compound & system & functional & remark & E$_{form}$,min + E$_{mig}$ (long-range), charge +1 [eV] \\
\hline
interstitial H in amorphous In-Zn oxide (In:Zn = 1:2) & 156-atom sample no. 1, Fermi level at the conduction band minimum, against ½H2 & HISS & a learned potential made the glass; the activation energy is too high, to judge by measurements & 0.50 \\